First-principles data

In on Al's site in RuAl (space group Pm-3m) was studied in DFT (r2SCAN) (remark: not checked against measurements), where its formation energy relative to that of In's most stable site (extreme Ru-rich limit, where a native defect costs no energy) equals 0.00 eV, its formation energy relative to that of In's most stable site (extreme Al-rich limit, where a native defect costs no energy) equals 1.11 eV and its formation energy relative to that of In's most stable site (chemical potentials midway between their two extremes) equals 0.16 eV.
Interstitial In in CoSi2 (space group Fm-3m) was studied in DFT-PBEsol (remark: not checked against measurements; may not be converged with the cell's size), where its formation energy relative to that of In's most stable site (extreme Co-rich limit, where a native defect costs no energy) equals 2.78 eV, its formation energy relative to that of In's most stable site (extreme Si-rich limit, where a native defect costs no energy) equals 2.35 eV and its formation energy relative to that of In's most stable site (chemical potentials midway between their two extremes) equals 2.57 eV.